At the PBEsol+DMFT level, Cr1 S8 Sb3 (R3̄m) shows a largest lasting moment of a d shell in the paramagnet of 2.332 μB and a largest instantaneous moment of a d shell of 2.813 μB. According to PBEsol+DMFT, La1 Mn1 P2 Ru1 (I4̄m2) has a largest lasting moment of a d shell in the paramagnet of 0.529 μB and a largest instantaneous moment of a d shell of 1.999 μB. According to PBEsol+DMFT, HfMn3Pt12 (P4/mmm) has a largest lasting moment of a d shell in the paramagnet of 4.029 μB and a largest instantaneous moment of a d shell of 4.125 μB. At the PBEsol+DMFT level, Hf2 N4 Nb1 V1 (Cm) shows a largest lasting moment of a d shell in the paramagnet of 0.430 μB, a largest instantaneous moment of a d shell of 1.771 μB and a mass enhancement of the quasiparticles of 1.490. According to PBEsol+DMFT, RhAgP2O8 (C2/m) has a largest lasting moment of a d shell in the paramagnet of 0.070 μB and a largest instantaneous moment of a d shell of 1.086 μB. At the PBEsol+DMFT level, a neutral Mn vacancy in CsMnCl3 (Pm-3m) (40-atom cell) shows a largest lasting moment of a d shell in the paramagnet of 4.841 μB and a largest instantaneous moment of a d shell of 4.856 μB. According to PBEsol+DMFT, NbTi2Te6 (C2/m) has a largest lasting moment of a d shell in the paramagnet of 0.258 μB, a largest instantaneous moment of a d shell of 1.770 μB and a mass enhancement of the quasiparticles of 1.169. At the PBEsol+DMFT level, cubic double perovskite Ba₂YMoO₆ shows a largest lasting moment of a d shell in the paramagnet of 0.691 μB and a largest instantaneous moment of a d shell of 1.633 μB.